Simulation summary

compound  space group  method  ε$_{misfit}$ on 4H-SiC(0001) (best simple lattice match) [%]
YAlTe3  Ama2  r2SCAN  24.3